{"compound": "copper aluminum ditelluride", "space_group": "I4̄2d", "system": "Al-site Cr, 1-in-8 replacement", "method": "optB88-vdW", "remark": "doubtful: it includes the strain energy of another functional's geometry", "substitution energy E_sub [eV]": 1.92}
{"compound": "Cu2NiZnTe4", "space_group": "I-42m", "system": "Ag substituting for Cu, 1 in 8", "method": "DFT (PBEsol)", "substitution energy E_sub [eV]": 0.18}
{"compound": "AuPt₃Sb₈", "space_group": "R3̄", "system": "Sb-site Sn (next to 1 Au, 2 Pt and 1 Sb), 1-in-16 replacement", "method": "DFT (PBEsol)", "substitution energy E_sub [eV]": -0.13}
{"compound": "Al₃PSb₂", "space_group": "P3m1", "system": "P-site Si (site 2 of 2), 1-in-8 replacement", "method": "HSE06 hybrid DFT", "substitution energy E_sub [eV]": 2.04}